DFT results

* CaIr2O6 [Pnma]: r2SCAN averaged Ca self-IFC 122 N/m, averaged Ir self-IFC 549 N/m, averaged O self-IFC 205 N/m
* InGeF7 [P2_1]: r2SCAN averaged In self-IFC 281 N/m, averaged Ge self-IFC 582 N/m, averaged F self-IFC 158 N/m
* laurionite-type lead hydroxybromide: r2SCAN averaged Pb self-IFC 87 N/m, averaged O self-IFC 341 N/m, averaged H self-IFC 276 N/m, averaged Br self-IFC 31 N/m
* Cu2ZnSiSe2S2 [Fmm2]: r2SCAN averaged Cu self-IFC 69 N/m, averaged Zn self-IFC 92 N/m, averaged Si self-IFC 244 N/m, averaged Se self-IFC 159 N/m, averaged S self-IFC 165 N/m